First-principles data

At the r²SCAN+U level, rhombohedral HgNiO₃ (mercury nickel oxide) (space group R3̄) shows a ΔE_f of -0.5 eV atom⁻¹.

According to r2SCAN, orthorhombic BrLiO₃ (space group Pnma) has a ΔE_f of -0.6 eV atom⁻¹. When BrLiO3 (phase not stated) is measured, the formation enthalpy is -356.5 kJ/mol (single crystal).

According to r²SCAN+D4, trigonal Sb₂Te (space group P3̄m1) has a compression modulus of 58 GPa.

At the PBEsol level, trigonal intermetallic Zr₄MoTc₇ (space group P3̄m1) shows a shear modulus G of 35 GPa and a Young's modulus of 100 GPa.

At the r²SCAN+U level, orthorhombic FeO₆PdPtSc (space group Cccm) shows a cell volume per atom of 11 A^3/atom.

At the r2SCAN level, the (110) facet of tetragonal Li₂N₄SSi (space group I4̄) shows an IP of 4.1 eV.

At the r2SCAN level, the (131) facet of monoclinic Hf₂Ti₃NbN₆ (hafnium titanium niobium nitride) (space group C2/m) shows a work function φ of 2.5 eV.

At the HSE06 level, monoclinic yttrium carbodiimide (Y₂(CN₂)₃) (space group C2/m) shows a ΔE_f of -0.8 eV atom⁻¹.